Computed values

| formula | space group | system | theory | distance between the Mo-Mo neighbours that the load stretches most (at 12.5% tensile strain) [Å] | distance between the Mo-Mo neighbours that the load stretches most (at 15% tensile strain) [Å] | distance between the Mo-Mo neighbours that the load stretches most (at 17.5% tensile strain) [Å] | distance between the Mo-Mo neighbours that the load stretches most (at 20% tensile strain) [Å] |
|---|---|---|---|---|---|---|---|
| molybdenum (Mo) | No. 229 | in tension along [221], other stresses relaxed | DFT (r2SCAN) | 3.067 | 3.137 | 3.205 | 3.272 |